1. tetragonal EuAg3Ga (space group I4mm, tetragonal): PBEsol average DOS within approximately ±0.2 eV of the Fermi level 0.993 states/eV per atom, spin polarization P close to the Fermi level 55.78 %, highest spin magnetic moment among all atomic sites 6.802 Bohr magnetons
2. Nb5Mo3 (space group P4/mmm), at 3 GPa: HSE06 average DOS within approximately ±0.2 eV of the Fermi level 0.692 states/eV per atom
3. cubic ZnPd2Cu (space group Fm-3m, cubic), +0.8% biaxial strain parallel to (110): HSE06 average DOS within approximately ±0.2 eV of the Fermi level 0.123 states/eV per atom, E_strain 1.394 meV atom⁻¹, average of the two in-plane principal stresses (tension taken as positive) 1.996 GPa
4. orthorhombic Rh5Mg (space group Cmmm, orthorhombic): PBEsol average DOS within approximately ±0.2 eV of the Fermi level 1.224 states/eV per atom